Computed values

MnTaSe2Te2 in #187 by DFT (LDA) (remark: not the ground state) -> density of electronic states g(E) within roughly 0.2 eV on either side of the Fermi level 0.743 states/eV per atom, spin polarization near E_F -12.57 %, largest local spin magnetic moment μ_spin 2.901 Bohr magnetons
MoGeSi in Cmcm by DFT (PBE) (remark: doubtful) -> density of electronic states g(E) within roughly 0.2 eV on either side of the Fermi level 0.139 states/eV per atom
V2CSi in #166, using the Ta2CSi cell parameters by vdW-DF-cx -> density of electronic states g(E) within roughly 0.2 eV on either side of the Fermi level 1.126 states/eV per atom, ⟨v_F⟩ 2.698 10⁵ m/s
B2 LuAu in Pm-3m by DFT (PBE) -> density of electronic states g(E) within roughly 0.2 eV on either side of the Fermi level 0.492 states/eV per atom, ⟨v_F⟩ 7.163 10⁵ m/s
Cu2Zn3O5 (copper zinc oxide) in #160 by DFT (r2SCAN) -> density of electronic states g(E) within roughly 0.2 eV on either side of the Fermi level 0.526 states/eV per atom
LaYRu4Sb4 (lanthanum yttrium ruthenium antimonide) in #12, -0.75% strain applied along the [001] axis by RPBE -> density of electronic states g(E) within roughly 0.2 eV on either side of the Fermi level 0.470 states/eV per atom
ordered Ru2Si0.5Ge0.5 in #187 by DFT (PBE) -> density of electronic states g(E) within roughly 0.2 eV on either side of the Fermi level 1.357 states/eV per atom, spin polarization near E_F -18.28 %, largest local spin magnetic moment μ_spin 0.342 Bohr magnetons
BaSrRu2O6 (barium strontium ruthenium oxide) in #225 by DFT (PBEsol) -> density of electronic states g(E) within roughly 0.2 eV on either side of the Fermi level 0.612 states/eV per atom, spin polarization near E_F 5.77 %, largest local spin magnetic moment μ_spin 0.962 Bohr magnetons
Sr2ZrRuO6 (strontium zirconium ruthenium oxide) in #38, at 2 GPa by DFT (r2SCAN) (remark: doubtful) -> density of electronic states g(E) within roughly 0.2 eV on either side of the Fermi level 0.178 states/eV per atom, largest local spin magnetic moment μ_spin 1.204 Bohr magnetons
NaSn2As2 (sodium tin arsenide) in #166 by DFT (r2SCAN) -> density of electronic states g(E) within roughly 0.2 eV on either side of the Fermi level 0.290 states/eV per atom
PbWSe4 in P2/m, on the lattice of SnWSe4 by vdW-DF-cx -> density of electronic states g(E) within roughly 0.2 eV on either side of the Fermi level 0.336 states/eV per atom
CdTiH3F3 in #47, +2.4% [010] uniaxial strain, lateral dimensions fixed by revPBE -> density of electronic states g(E) within roughly 0.2 eV on either side of the Fermi level 0.133 states/eV per atom, spin polarization near E_F 74.50 %, largest local spin magnetic moment μ_spin 0.373 Bohr magnetons
Ni2Cu3Al3 in C2/m, +3% biaxial strain in the (010) plane by WC -> density of electronic states g(E) within roughly 0.2 eV on either side of the Fermi level 0.339 states/eV per atom
HfTaN2 (hafnium tantalum nitride) in #187 by DFT (r2SCAN) -> density of electronic states g(E) within roughly 0.2 eV on either side of the Fermi level 0.328 states/eV per atom, ⟨v_F⟩ 4.879 10⁵ m/s
copper(II) oxide in #131, +2% [110] uniaxial strain, lateral dimensions fixed by DFT (PBE) -> density of electronic states g(E) within roughly 0.2 eV on either side of the Fermi level 0.562 states/eV per atom, ⟨v_F⟩ 2.924 10⁵ m/s, energy difference ΔE with respect to the unstrained lattice 2.016 meV/atom, longitudinal stress in uniaxial tension (+) or compression (−) 2.865 GPa
Nb5CN4 in #187 by DFT (PBE) -> density of electronic states g(E) within roughly 0.2 eV on either side of the Fermi level 0.295 states/eV per atom
Zr2NTe in #25, biaxially strained by +3% in the (100) plane by RPBE -> density of electronic states g(E) within roughly 0.2 eV on either side of the Fermi level 0.804 states/eV per atom, energy difference ΔE with respect to the unstrained lattice 23.90 meV/atom, average in-plane normal stress (+ tensile, − compressive) 5.191 GPa
Ca2TiMoO6 (calcium titanium molybdenum oxide) in #87 by DFT (PBE) -> density of electronic states g(E) within roughly 0.2 eV on either side of the Fermi level 0.387 states/eV per atom, spin polarization near E_F 12.58 %
Li2InAs in P63/mmc, at 2 GPa by DFT (r2SCAN) -> density of electronic states g(E) within roughly 0.2 eV on either side of the Fermi level 0.367 states/eV per atom
AuSbPI in P3m1 by PBE+D3(BJ) -> density of electronic states g(E) within roughly 0.2 eV on either side of the Fermi level 0.523 states/eV per atom
TaHfCN in P3m1, on the lattice of TaNbCN by DFT (PBEsol) -> density of electronic states g(E) within roughly 0.2 eV on either side of the Fermi level 0.629 states/eV per atom, ⟨v_F⟩ 3.343 10⁵ m/s
TaCu in P-6m2 by DFT (PBE) -> density of electronic states g(E) within roughly 0.2 eV on either side of the Fermi level 0.622 states/eV per atom, ⟨v_F⟩ 4.745 10⁵ m/s, isotropic shear modulus μ (Hill approximation) 54.68 GPa, VRH-averaged elastic modulus E 147.8 GPa, C11 258.6 GPa, C12 180.4 GPa
Sr2CoMoO6 (strontium cobalt molybdenum oxide) in #225, at 2 GPa by DFT (PBEsol) (remark: doubtful) -> density of electronic states g(E) within roughly 0.2 eV on either side of the Fermi level 0.389 states/eV per atom, spin polarization near E_F -90.17 %
Mn2NiS2Se in P3m1, +2% biaxial strain in the (11-20) plane, other dimensions held by DFT (PBEsol) (remark: doubtful) -> density of electronic states g(E) within roughly 0.2 eV on either side of the Fermi level 0.478 states/eV per atom, spin polarization near E_F 31.91 %, largest local spin magnetic moment μ_spin 3.853 Bohr magnetons, energy difference ΔE with respect to the unstrained lattice 6.317 meV/atom, average in-plane normal stress (+ tensile, − compressive) 3.518 GPa